First-principles data

zinc-blende CdSe [F-43m, cubic], -2% isotropic strain within the (110) plane / DFT-r2SCAN (remark: without LO-TO splitting) / highest optical phonon frequency at Γ: 169 1/cm; vs measured: unstrained CdSe (zincblende, F-43m): zone-centre TO phonon = 169 cm⁻¹ (300 K)
orthorhombic Pd3Na2O4 [Immm, orthorhombic] / optB88-vdW / calculated bandgap: 0.31 eV
tetragonal LiAu3Y4 [P4/mmm, tetragonal], -1.2% isotropic strain within the (001) plane / DFT-r2SCAN / mean density of states in a window of roughly ±0.2 eV centred on EF: 0.566 states/eV per atom / strain energy Es: 2.469 meV per atom / mean biaxial stress (tension positive): -1.517 GPa
SiGe7 [I-42m] / GFN1-xTB (tight binding) (remark: without LO-TO splitting) / highest optical phonon frequency at Γ: 304 1/cm
orthorhombic Al5P4As [Imm2, orthorhombic] / DFT-PBEsol / hole effective mass mh* harmonically averaged over directions: 0.437 m_0 / arithmetic mean of the Voigt and Reuss shear moduli: 44.45 GPa / VRH Young's modulus: 113.3 GPa / ν_VRH: 0.275 / Vickers hardness (empirical model): 6.711 GPa
tetragonal Al3Ni2Nb [P4/mmm, tetragonal] / DFT-r2SCAN / cell volume per atom: 13.3 Å3/atom
trigonal Sn3TeS3Se2 [P3m1, trigonal] / r²SCAN+rVV10+SOC / mean density of states in a window of roughly ±0.2 eV centred on EF: 0.133 states/eV per atom
Ga4P2AsSb [I-4] / PET-OMAD-S (machine-learned potential) / cell volume per atom: 22.6 Å3/atom
tetragonal PdLiH [P4/mmm, tetragonal] / DFT-r2SCAN / cell volume per atom: 10.1 Å3/atom
MgB2GeO6 [R-3] / HISS+SOC / calculated bandgap: 7.64 eV
trigonal Zn2Pb4S3Se3 [P3m1, trigonal] / DFT (LDA) (remark: without LO-TO splitting) / highest optical phonon frequency at Γ: 303 1/cm
orthorhombic BSeCl [Amm2, orthorhombic], ε_[010] = -1%, uniaxial / HSE06+D3 / calculated bandgap: 2.90 eV
monoclinic VSi2I6 [C2/m, monoclinic] / rVV10 / cell volume per atom: 34.1 Å3/atom
tetragonal Ir3Ru3MoTi [P4mm, tetragonal] / PET-OMat-S (machine-learned potential) / arithmetic mean of the Voigt and Reuss shear moduli: 147.2 GPa / VRH Young's modulus: 373.7 GPa / stiffness matrix element C11: 404.0 GPa / stiffness matrix element C12: 206.2 GPa / stiffness matrix element C13: 203.8 GPa / stiffness matrix element C33: 396.7 GPa
A15 IrTi3, +3.6% isotropic strain within the (001) plane / DFT-PBEsol (remark: without LO-TO splitting) / highest optical phonon frequency at Γ: 336 1/cm
hexagonal LiKSe [P-6m2, hexagonal] / r²SCAN+D3(BJ) / heat of formation: -1.36 eV/atom